Computed values

one-shot HSE06 on r2SCAN+rVV10 orbitals and geometries predicts that an antipolar o-ZrO₂ (210) film (Pbca, freestanding, 5 cation layers thick) (Miller indices referred to a 10.1 × 5.3 × 5.1 Å cell, clean surface) (remark: not checked against measurements; the k-mesh can miss a band edge) has an electron affinity from the bulk band edge for the surface with the higher vacuum level of 1.54 eV and an Eea relative to the bulk conduction-band edge (face with the lower vacuum energy) of 1.44 eV.
r2SCAN+rVV10 gives an unsupported (111) nanosheet comprising 2 cationic layers of orthorhombic Pca21-Hf₀.₅Zr₀.₅O₂ (P ∥ c, alt. Hf/Zr planes, 1×2 cell, 1 O²⁻ per 91 Å² relocated from (−) face to (+) face) (remark: not checked against measurements; it may have no barrier to the lower form; only metastable; the k-mesh can miss a band edge) an electron affinity E_vac − EC (bulk EC, surface with positive bound polarization charge) of 2.81 eV and a depth of the bulk conduction band minimum below the vacuum level of the negative polar face of 2.40 eV.
r2SCAN+rVV10 predicts that a free-standing HfO₂ slab (parent phase: tetragonal P42/nmc, orientation: (112), cation layers: 8) (indexed using lattice parameters 3.6, 3.6 and 5.2 Å, applied biaxial strain of +1.5%, nothing adsorbed) (remark: not checked against measurements; it may have no barrier to the lower form; only metastable; the k-mesh can miss a band edge) has an electron affinity from the bulk band edge for the surface with the higher vacuum level of 1.99 eV and an Eea relative to the bulk conduction-band edge (face with the lower vacuum energy) of 1.20 eV.